DFT results

Compound, System, Functional, Remark, "Arrhenius pre-exponential of the diffusivity as log10(D0 in cm²/s), q = +1, T = 100–400 °C"
interstitial H in amorphous In-Ga-Zn oxide (In:Ga:Zn = 1:4:1), 174-atom sample no. 2, HISS + transition-state theory with r²SCAN prefactors, "a learned potential made the glass; the activation energy is too high, to judge by measurements", -1.5